PBEsol+D3(BJ) gives a F substitutional on O (next to 3 Bi) in MgBi4O8 (P-1) (substituted fraction x = 1/16) (remark: doubtful: it includes the strain energy of another functional's geometry) an energy of substitution of -1.5 eV.
DFT-PBEsol gives the neutral Li vacancy in Fr2LiInCl6 (Fm-3m) (supercell size: 40 atoms, reference: pure elements) an E_f of 4.3 eV.
SOGGA gives W substituting for Ta in Bi3TaO7 (C2221) (1 in 4) (remark: doubtful: differences from other cells or methods may come from unequal k-meshes, smearings or other settings) a largest single-site spin moment (m_max) of 0.545 μ_B.
DFT-PBEsol gives a (001)-oriented surface of MgScZr (P4/nmm) (t_film = 13.4 Å) a γ_surf of 1.7 J m-2.
DD-RSH-CAM gives the neutral O vacancy (site 3 of 3) in βII-lithium manganese orthosilicate (32-atom supercell) a calculated max. energy gap near E_F of 5.510 eV, a calculated E_gap (HOMO-LUMO) of 5.510 eV, a net spin magnetic moment per cell of 20 μ_B and a largest single-site spin moment (m_max) of 4.678 μ_B.
DFT-r2SCAN predicts that a (001)-oriented surface of NiFe2Se4 (C2/m) (t_film = 10.4 Å) (remark: doubtful) has a γ_surf of 0.8 J m-2.
DFT-r2SCAN gives HAlTeO5 (C2/c) a bulk modulus of 71 GPa.
DFT-r2SCAN predicts that the (010) surface of Ba2Cu3O5 (Immm) (5.9 Å film) has a WF of 3.8 eV.
DFT-r2SCAN predicts that an atomically thin sheet of Pt3S2Se4 has a formation enthalpy of -0.4 eV/atom.
PBEsol+D3(BJ) predicts that an Al substitutional on Zn in MgCd2ZnTe4 (Pm) (substituted fraction x = 1/4) (remark: doubtful) has a net spin magnetic moment per cell of 0.000 μ_B and a largest single-site spin moment (m_max) of 0.000 μ_B.
revM11 gives a Zr substitutional on Zn in wurtzite zinc(II) sulfide (P63mc) (substituted fraction x = 1/18) a net spin magnetic moment per cell of 2 μ_B and a largest single-site spin moment (m_max) of 1.234 μ_B.
HSEsol gives a (010)-oriented surface of FrAsH (C2/m) (t_film = 5.7 Å) (remark: doubtful: it includes the strain energy of another functional's geometry) a γ_surf of 0.2 J m-2.
RS-DDH gives In5Al2Sb7 (Cm) a calculated max. energy gap near E_F of 0.473 eV and a calculated E_gap (HOMO-LUMO) of 0.473 eV.
PET-OMAD-S (machine-learned potential) gives a (110)-oriented surface of YScRhPt (P4mm) (t_film = 11.7 Å) a γ_surf of 1.2 J m-2.
PET-OMAD-S (machine-learned potential) predicts that a (010)-oriented surface of HfW2RuO8 (Cmm2) (t_film = 3.4 Å) has a γ_surf of 1.0 J m-2.
DFT-r2SCAN gives a (10-11)-oriented surface of β-ditantalum nitride (t_film = 6.7 Å) a γ_surf of 3.0 J m-2.